Simulation summary

At the DFT (r2SCAN) level, interstitial Fe (Fe(i)) diffusion in TiC (space group Fm-3m, no. 225) shows a net atomic charge of Fe from Bader analysis, lowest-energy state of 0.46 e, a magnetic moment of Fe in the lowest-energy state of 1.69 Bohr magnetons, a relaxation volume in the lowest-energy state of 18.2 Å³, a shortest Fe-C distance in the lowest-energy state of 1.88 Å and a shortest Fe-Ti distance in the lowest-energy state of 2.21 Å.
According to DFT (r2SCAN), interstitial Fe (Fe(i)) diffusion in TiTaN2 (space group I4_1/amd, no. 141) (ordered alloy) has a net atomic charge of Fe from Bader analysis, lowest-energy state of 0.19 e, a magnetic moment of Fe in the lowest-energy state of 0 Bohr magnetons, a relaxation volume in the lowest-energy state of 16.2 Å³, a shortest Fe-N distance in the lowest-energy state of 1.86 Å and a shortest Fe-Ti distance in the lowest-energy state of 1.94 Å.